Calculated properties

Within r²SCAN, La₆MgRu₂ in C2/m is found to have a reflectance at 450 nm of 56 %, a reflectance at 550 nm of 57 %, a reflectance at 633 nm of 56 % and a reflectance at 650 nm of 55 %.